First-principles data

crystal  space group  method  result
orthorhombic Bi3RbS5  #62  r²SCAN+rVV10  S 3p-band center vs. VBM (occupied states) -1.99 eV
K3LaBi2S6  C2/m  r²SCAN+rVV10  Bi 6s-band center vs. VBM (occupied states) -9.38 eV; per-atom electron population of the occupied Bi(6p) states 2.1; per-atom electron population of the occupied S(3p) states 4.9; S 3p-band center vs. VBM (occupied states) -1.47 eV
monoclinic PbTl2Rb2Br6  #12  r²SCAN+rVV10  Pb 6s-band center vs. VBM (occupied states) -6.51 eV; per-atom electron population of the occupied Pb(6p) states 1.4; per-atom electron population of the occupied Br(4p) states 5.5; Br 4p-band center vs. VBM (occupied states) -1.57 eV
K2Li2NpS4  C2/m  r²SCAN  S 3p-band center vs. VBM (occupied states) -1.99 eV
BaSnI4  C2/m  r²SCAN+rVV10  I 5p-band center vs. VBM (occupied states) -1.72 eV
monoclinic CrKP2Se7  #5  r²SCAN+rVV10  Se 4p-band center vs. VBM (occupied states) -2.44 eV
AgAl2Te3Br  Cm  r²SCAN+rVV10  Te 5p-band center vs. VBM (occupied states) -2.85 eV; per-atom electron population of the occupied Br(4p) states 5.4; Br 4p-band center vs. VBM (occupied states) -3.77 eV
monoclinic SnFr2Te2Se  #12  r²SCAN+rVV10  Te 5p-band center vs. VBM (occupied states) -0.83 eV; per-atom electron population of the occupied Se(4p) states 4.7; Se 4p-band center vs. VBM (occupied states) -2.06 eV
triclinic CoCuTlCl5  #1  r²SCAN+U+rVV10  Co 3d-band center vs. VBM (occupied states) -3.17 eV; per-atom electron population of the occupied Cl(3p) states 5.5; Cl 3p-band center vs. VBM (occupied states) -2.34 eV
wurtzite GaAs  P63mc  r²SCAN  As 4p-band center vs. VBM (occupied states) -3.15 eV
monoclinic TiTlCsSe3  #12  r²SCAN+rVV10  Ti 3d-band center vs. VBM (occupied states) -1.48 eV; per-atom electron population of the occupied Se(4p) states 4.7; Se 4p-band center vs. VBM (occupied states) -1.31 eV
Ba5SnTe6  C2/m  r²SCAN+rVV10  Te 5s-band center vs. VBM (occupied states) -9.48 eV; per-atom electron population of the occupied Te(5p) states 5.3; Te 5p-band center vs. VBM (occupied states) -1.08 eV
tetragonal Tl4SeCl2  #122  r²SCAN+rVV10  Cl 3p-band center vs. VBM (occupied states) -3.17 eV
trigonal Rb3Sb2Br9  #164  r²SCAN+rVV10  Br 4p-band center vs. VBM (occupied states) -2.51 eV
Cu2HgSiSe3S  Cm  r²SCAN  Se 4p-band center vs. VBM (occupied states) -3.71 eV; per-atom electron population of the occupied S(3p) states 4.8; S 3p-band center vs. VBM (occupied states) -4.30 eV
orthorhombic AgYBaSeS2  #63  r²SCAN+rVV10  Se 4p-band center vs. VBM (occupied states) -2.47 eV; per-atom electron population of the occupied S(3p) states 5.0; S 3p-band center vs. VBM (occupied states) -2.17 eV
orthorhombic CdTl2LiBr5  #36  r²SCAN+rVV10  Br 4p-band center vs. VBM (occupied states) -2.08 eV
RbCeCdS3  Cmcm  r²SCAN+rVV10  Cd 4d-band center vs. VBM (occupied states) -9.45 eV; per-atom electron population of the occupied S(3p) states 4.9; S 3p-band center vs. VBM (occupied states) -3.12 eV
monoclinic Ba2SiTe4  #11  r²SCAN+rVV10  Te 5p-band center vs. VBM (occupied states) -1.86 eV
rhombohedral NpKTe2  #166  r²SCAN+rVV10  Te 5s-band center vs. VBM (occupied states) -10.77 eV; per-atom electron population of the occupied Te(5p) states 4.7; Te 5p-band center vs. VBM (occupied states) -2.38 eV
monoclinic ULiRbBr5  #15  r²SCAN+U  Br 4p-band center vs. VBM (occupied states) -3.25 eV
Tl2CuNiCl6  I4/mmm  r²SCAN+U  Ni 3d-band center vs. VBM (occupied states) -3.55 eV; per-atom electron population of the occupied Cl(3p) states 5.5; Cl 3p-band center vs. VBM (occupied states) -1.91 eV
K2SnAs2S6  P-3  r²SCAN+rVV10  As 4s-band center vs. VBM (occupied states) -10.26 eV; per-atom electron population of the occupied As(4p) states 2.8; per-atom electron population of the occupied S(3p) states 4.6; S 3p-band center vs. VBM (occupied states) -2.11 eV
CsUH2Br8  P-1  r²SCAN+rVV10  H 1s-band center vs. VBM (occupied states) -5.08 eV; per-atom electron population of the occupied Br(4p) states 5.2; Br 4p-band center vs. VBM (occupied states) -1.69 eV